Calculated properties

2H-MoS2:I (P63/mmc, [I] = 3.7×10²⁰ cm⁻³, 1% of S sites), ordered uncharged dopants in a bulk layered crystal, r2SCAN+rVV10-optimized lattice of the undoped material, spin-orbit effects ignored by LAK on r2SCAN+rVV10 geometries (remark: not checked against measurements; its carriers are neither clearly free nor bound) -> ΔE_V on doping (host-core aligned) -0.007 eV, valence-band-edge spectral weight after doping 99 %, VBM weight on I 0.1 %, valence band edge spin splitting (minority minus majority) 0.018 eV